DFT results

According to r²SCAN, a single N atom inserted into amorphous WSi₂ (arithmetic mean over the sampled cells, lowest-energy position) (remark: a learned potential made the glass) has a distance from N to the nearest host atom of 1.79 Å and a coordination number of N of 4.

At the r²SCAN level, a single N atom inserted into amorphous TaN (mean over cells, at the highest saddle of the easiest endless path) (remark: a learned potential made the glass) shows a distance from N to the nearest host atom of 1.95 Å and a coordination number of N of 3.